Ti2CoGe2 (space group C2/m, monoclinic); r²SCAN; elastic constant (C44): 76.0 GPa; elastic constant (C55): 79.2 GPa; elastic constant (C66): 74.4 GPa; elastic constant (C15): -1.5 GPa; elastic constant (C25): 11.9 GPa; elastic constant (C35): 11.9 GPa